A neutral Al interstitial in YGa4Al [Pmma] (48-atom cell, from the pure elements) was studied in HSE06 (remark: doubtful: it includes the strain energy of another functional's geometry), where its formation energy equals 0.2 eV.
Within HSE06+D3, a sheet of Mo₂SSe₂Te [Cm, No. 8] (1L nanosheet) (remark: doubtful) is found to have an E_vac − E_VBM of 5.3 eV.
Within PBEsol, the (100) Ti₆Ni₂N surface [C2/m, No. 12] (5.0 Å thick film) is found to have a work function of 4.6 eV.
Within r2SCAN+D3(BJ)-ATM, the (110) Cu₂Ge₃O₈ surface [C2/m, No. 12] (9.7 Å thick film) (remark: not the ground state) is found to have an E_vac − E_VBM of 6.7 eV.
The (110) surface of MnCo4 [I4/m] (3.9 Å film) was studied in HSE12 (remark: doubtful: it includes the strain energy of another functional's geometry), where its surface energy equals 1.9 J m⁻².
YSc₂Ti₃Pt₃ [Amm2, No. 38] was studied in rev-vdW-DF2 (remark: doubtful: it includes the strain energy of another functional's geometry), where its enthalpy of formation equals -0.9 eV/atom.
A Bi dopant on a Si site (Bi_{Si}) (5-fold site) in Ca₂Pt₇GaSi₃ [I4̄m2, No. 119] (substituted fraction x = 1/6) was studied in r²SCAN, where its ΔE_sub equals 2.8 eV.
Within r²SCAN, Al substituting for Ge (site 5 of 5) in Sn3Ge5SeTe7 [P1] (1 in 10) is found to have a lattice constant a of 4.248 Å, a cell parameter along the b axis of 7.860 Å, a length of lattice vector c of 14.14 Å, a mean dopant-site bond length (CN = 6) of 2.962 Å and a volume change per atom of -1.083 %.
A (100) film of LuAu₃ (about 7 Å thick, with copper in place of the outermost gold) was studied in r²SCAN, where its work function equals 3.8 eV.
Within BLYP, a Sn dopant on a Sb site (Sn_{Sb}) (site 2 of 2) in Y₅ScSb₆ [C2/m, No. 12] (substituted fraction x = 1/18) is found to have an electronic DOS in a window of about ±0.4 eV centered on the Fermi energy of 0.211 states/eV per atom.
A neutral Rh vacancy in PuRh2 [Fd-3m] (24-atom cell, Pu-rich) was studied in PET-OMat-S (machine-learned potential), where its formation energy equals 0.7 eV.
A Hf dopant on a Ga site (Hf_{Ga}) (site 1 of 2) in 2H ε-GaSe (substituted fraction x = 1/16) was studied in TM, where its total spin magnetic moment of the cell equals 0.907 μ_B and its maximum spin magnetic moment on a single atom equals 0.331 μ_B.
Within r2SCAN+rVV10+SOC, the (111) surface of Hf2Rh6C [Fm-3m] (18.3 Å film) (remark: doubtful: it includes the strain energy of another functional's geometry) is found to have a surface energy of 2.8 J m⁻².
Within PBEsol, a Pd dopant on an In site (Pd_{In}) in rock-salt InP [Fm3̄m, No. 225] (substituted fraction x = 1/16) is found to have a ΔE_sub of -0.5 eV.
Within r²SCAN, a neutral Ta vacancy (V_{Ta}) (site 2 of 2) in HfTa₂NbN₄ [P3m1, No. 156] (32-atom simulation cell) is found to have an average nearest-neighbor outward relaxation at the defect site of 0.058 Å and a largest displacement magnitude among host-lattice atoms of 0.087 Å.
Ni₂Cu₂AlIn₂ [Amm2, No. 38] was studied in PET-OMat-S (machine-learned potential), where its cell volume per atom equals 14 Å^3/atom.
Within PBEsol, the (101) Mg₂Sc₂Co surface [I4/mmm, No. 139] (12.3 Å thick film) is found to have an electronic DOS in a window of about ±0.2 eV centered on the Fermi energy of 0.808 states/eV per atom, a spin polarization around the Fermi energy of 2.59 % and a maximum spin magnetic moment on a single atom of 0.245 μ_B.
Ta₅Cu₄Ge₄ [I4/m, No. 87] was studied in HSE12s, where its calculated VBM–CBM gap equals 0.0 eV.
the (001) CaNiIn₂ surface [Cmcm, No. 63] (11.3 Å thick film) was studied in MACE-MPA-0 (machine-learned potential), where its surface energy equals 0.9 J m⁻².
Within HSE06, the (100) surface of Mo2Rh2Pt5 [C2/m] (4.1 Å film) is found to have a work function of 4.9 eV.
An Ag dopant on a Cu site (Ag_{Cu}) in TbCu₄In [F4̄3m, No. 216] (substituted fraction x = 1/16) was studied in TM (remark: doubtful: it includes the strain energy of another functional's geometry), where its ΔE_sub equals 0.3 eV.
BaSrLi₂Bi₂Te₆ [Pm, No. 6] was studied in WC (remark: doubtful: it includes the strain energy of another functional's geometry), where its enthalpy of formation equals -0.9 eV/atom.
An Au dopant on a Cu site (Au_{Cu}) (site 3 of 4) in ordered Hf₀.₅Zr₀.₅Cu₃ [Pmm2, No. 25] (substituted fraction x = 1/24) was studied in r²SCAN, where its electronic DOS in a window of about ±0.4 eV centered on the Fermi energy equals 0.447 states/eV per atom.
Within r²SCAN, a Si dopant on a B site (Si_{B}) (site 3 of 4) in Ga₂B₄As₃Sb₃ [P3m1, No. 156] (substituted fraction x = 1/12) is found to have a ΔE_sub of 1.2 eV.